Simulation summary

With r²SCAN, we obtain for cubic NpThK2O6 (#225) an average electron effective mass of 15.00 m0.
Calculations on monoclinic AuCuCs4As2 (#12) with r2SCAN with spin–orbit coupling yield a r2SCAN+SOC band gap of 1.03 eV.